{"compound": "C", "space_group": "Fd-3m", "system": "Mn on C's site, charge -1, no free-carrier scattering", "method": "PBEsol (partly with r2SCAN force constants) + T-matrix and Boltzmann transport", "remark": "the same calculation in r2SCAN missed its lab check on dopants that give free carriers; from a small supercell, whose images affect the defect strongly", "critical defect concentration for a 10% drop in κ_L at 300 K [cm^-3]": 1.5e+18, "critical defect concentration for a 50% drop in κ_L at 300 K [cm^-3]": 2.4e+19}
{"compound": "wurtzite AlN", "space_group": "P63mc", "system": "Ru on Al's site, charge +1, no free-carrier scattering, averaged over directions", "method": "PBEsol (partly with r2SCAN force constants) + T-matrix and Boltzmann transport", "remark": "the same calculation in r2SCAN missed its lab check on dopants that give free carriers; the defect's scattering is probably a little low; from a small supercell, whose images affect the defect strongly", "critical defect concentration for a 10% drop in κ_L at 300 K [cm^-3]": 2.7e+18, "critical defect concentration for a 50% drop in κ_L at 300 K [cm^-3]": 4.9e+19}